Simulation summary

compound & symmetry & case & method & remark & result \\
\hline
tungstia & P2$_1$/c & interstitial F atom & r2SCAN with HSE06 band edges & a lower state may be missing; the guest may have taken a host atom's site & max. stable charge state q 3 e \\
monoclinic gallium sesquioxide & - & interstitial Ti atom & HSE06 & a lower state may be missing; a further charge may be stable; this method missed its lab check & max. stable charge state q 4 e; lowest stable charge state 0.00 e \\